1. Mn adatom on W(110): r2SCAN+rVV10 d_min(adatom–W) at the saddle point of the lowest-energy hopping path 2.58 Å, height h at the TS of the most favorable hop, above the top atom of the clean surface 2.15 Å, q_Bader(TS), lowest-barrier hop 0.33 e, adatom spin moment magnitude (Hirshfeld) at the lowest-barrier hopping saddle point 4.37 μB
2. single Cu adatom on a 1-ML pseudomorphic W overlayer on Mo(110): r2SCAN+rVV10 (remark: the added element's arrangement is assumed) nearest-neighbor W distance at the lowest-energy site 2.49 Å, height above the topmost atom of the clean surface at the most stable adsorption site 1.89 Å, Bader charge at the most stable site -0.22 e, unsigned Hirshfeld spin moment of the adatom in its ground-state adsorption site 0.00 μB